First-principles data

Crystal & Symmetry & Case & Method & Calculated widest band gap in the vicinity of the Fermi level [eV] & Calculated energy gap between occupied and unoccupied states [eV] & M_tot per cell [Bohr magnetons] & Largest atomic spin magnetic moment [Bohr magnetons] \\
\hline
Sc2GaAlO6 & R3 & Sn_{Ga}, sublattice concentration 1/4 & HSEsol & 3.869 & 1.201 & 1 & 0.164 \\